At the r²SCAN+D3(BJ) level, LiSbS2 (I4_1/amd, No. 141) (remark: doubtful: it includes the strain energy of another functional's geometry) shows an energy of formation of -0.84 eV/atom.
At the MACE-MPA-0 (machine-learned potential) level, NbTiCN (P3m1, No. 156) shows an energy of formation of -0.81 eV/atom.
At the LDA level, PbHfH6 (C2/m, No. 12) shows an energy of formation of -0.07 eV/atom.
At the GGA-PBE level, TaSTe (F-43m, No. 216) shows an energy of formation of -0.65 eV/atom.
At the LAK level, AlBNP (R3m, No. 160) (remark: doubtful: it includes the strain energy of another functional's geometry) shows an energy of formation of -0.37 eV/atom.
According to PET-OMat-S (machine-learned potential), NbCo6Ge3Si3 (P6mm, No. 183) has an energy of formation of -0.36 eV/atom.
According to GGA-PBEsol, WSiO4 (I-4m2, No. 119) has an energy of formation of -2.01 eV/atom.
At the revPBE level, ordered Hf0.25Zr0.75O2 (P-4m2, No. 115) shows an energy of formation of -3.21 eV/atom.
According to LDA, ordered Sn0.5Ge0.5Te (Cm, No. 8) (remark: doubtful: it includes the strain energy of another functional's geometry) has an energy of formation of -0.15 eV/atom.
At the r²SCAN level, Li2MgGa (P6_3/mmc, No. 194) shows an energy of formation of -0.17 eV/atom.
According to LDA, B5N3As2 (R3m, No. 160) (remark: doubtful: it includes the strain energy of another functional's geometry) has an energy of formation of -0.30 eV/atom.
According to WC, Ta3SnS6 (P6_3/mcm, No. 193) (remark: doubtful: it includes the strain energy of another functional's geometry) has an energy of formation of -1.11 eV/atom.